Task: estimate the DFT-HSE06 result for a Cd-on-Cu substitution (site 1 of 2) in Cu3AsSe4 in I-42m, No. 121 (6.67% Cd-doped) (remark: doubtful: the average over energy may be far from the value at the Fermi level itself, and can even change the other way).
Answer: near-Fermi-level density of states (DOS, window half-width ≈ 0.4 eV) 0.157 states/eV per atom